Calculated properties

At the hybrid DFT (HSE06) level, Ge₂GaSbTe₅ (R3m) shows a computed band gap of 0.00 eV.
According to DFT (PBEsol), CdTi₂SnO₆ (R3) (strained +5.4% in shear between [0001] and [112̄0]) has a computed band gap of 1.33 eV.
At the revPBE level, RbCoPBr (Cc) shows a computed band gap of 0.00 eV.
According to r2SCAN+D3(BJ), CaTl₂Si₂ (P4mm) has a computed band gap of 0.00 eV.
According to HSE06@PBE, CdHgZn2S4 (P1) (P1 order with 54% unlike pairs) has a computed band gap of 2.00 eV.
According to rev-vdW-DF2, Ba₂TiSnO₆ (P4/mmm) (uniaxial strain ∥ [001]: +2.4%) has a computed band gap of 2.34 eV.
According to HSE06@PBE, InAl₄GaN₆ (P3m1) has a computed band gap of 2.74 eV.
At the GW (G0W0@PBE) level, BaPbHfZrO₆ (Pmmm) shows a computed band gap of 4.06 eV.
In the lab, Al2Se3 (defect wurtzite, P63mc) shows a band gap of 3.1 eV (300 K). At the HSE06@PBE level, aluminum selenide (P3̄m1) shows a computed band gap of 1.03 eV.
According to MS2, ZrV₂H₄ (I4₁/a) has a computed band gap of 0.00 eV.
According to HSE06@PBE, MgZnGe₂O₆ (R3) (in the unit cell of MgZnSn₂O₆) has a computed band gap of 3.36 eV.
As measured, VN (Fm-3m) has a band gap of 0 eV (NaCl type, a metal, no gap). According to SCAN, cubic vanadium nitride has a computed band gap of 0.00 eV.